DFT results

With HSE06, we obtain for ordered Cs$_{0.2}$K$_{0.8}$F (space group I4/m, tetragonal) a calculated least direct gap of 7.28 eV.